Simulation summary

compound, symmetry, system, method, result
ordered AlSb₀.₁₂₅As₀.₈₇₅, #216, "Si-on-Sb substitution, an ordered alloy", HSE06 hybrid DFT, "distance from the Si atom to its nearest neighbour, Al (charge 0) 2.41 Å; displacement of the Si atom from the lattice site (charge 0) 0.05 Å; distance from the Si atom to its nearest neighbour, Al (charge -1) 2.39 Å; displacement of the Si atom from the lattice site (charge -1) 0.01 Å"
Al2SbAs, P-4m2, "Si on As's site, an ordered alloy", HSE06 hybrid DFT, "distance from the Si atom to its nearest neighbour, Al (charge 0) 2.43 Å; displacement of the Si atom from the lattice site (charge 0) 0.02 Å"